Computed values

r2SCAN predicts that CdHg2Zn3Se6 (P3m1) (remark: doubtful: the gap is so narrow that the bands may be inverted) has a hole effective mass (harmonic mean over directions) of 0.128 m_e. r2SCAN gives NaLi2Tl2Br5 (Cm) a hole effective mass (harmonic mean over directions) of 0.821 m_e and a highest zone-center phonon frequency of the computed cell of 316.0 cm^-1. PBEsol gives BaPb4SnS6 (C2/m) a hole effective mass (harmonic mean over directions) of 0.281 m_e, a G_H of 28.05 GPa, a VRH Young's modulus of 72.07 GPa, a highest zone-center phonon frequency of the computed cell of 238.9 cm^-1, an energy of mixing ΔE_mix (reference states: Ba5SnS6 and Pb5SnS6, both in space group C2/m) of 3.068 meV/atom and a polycrystalline Poisson's ratio ν (Hill average) of 0.285. SG4 predicts that CsNaNb2O6 (Pm) (remark: doubtful) has a hole effective mass (harmonic mean over directions) of 1.638 m_e. PBEsol gives CsKS (P4_2/mmc) a hole effective mass (harmonic mean over directions) of 1.805 m_e, a G_H of 5.42 GPa, a VRH Young's modulus of 14.73 GPa, an elastic stiffness constant C11 of 26.30 GPa and an elastic stiffness constant C12 of 15.10 GPa. LDA predicts that Mg4HgSTe4 (R3m) has a hole effective mass (harmonic mean over directions) of 0.213 m_e. r2SCAN predicts that GaAl4P2As3 (Imm2) has a hole effective mass (harmonic mean over directions) of 0.306 m_e. r2SCAN gives Ba3NAs (P6_3/mmc) a hole effective mass (harmonic mean over directions) of 0.299 m_e. r2SCAN+D3(BJ) gives CsK2Na2H5 (C2/m) a hole effective mass (harmonic mean over directions) of 1.587 m_e. PBEsol gives Cu2ScAlSe4 (I-42m) a hole effective mass (harmonic mean over directions) of 0.842 m_e, a G_H of 11.91 GPa, a VRH Young's modulus of 33.81 GPa, an elastic stiffness constant C11 of 82.72 GPa and an elastic stiffness constant C12 of 75.61 GPa. r2SCAN+D3(BJ)-ATM+SOC gives BeCdZn2Se4 (R3m) a hole effective mass (harmonic mean over directions) of 0.375 m_e. rev-vdW-DF2 predicts that Na2YBiO4 (P2/m) has a hole effective mass (harmonic mean over directions) of 1.045 m_e.